First-principles data

Formula; Space group; Method; Calculated band gap [eV]
Ra₂Pa₂O₇; Imma, No. 74; HSE06; 4.87
Mn2ZnN; Cmcm; r2SCAN; 0.00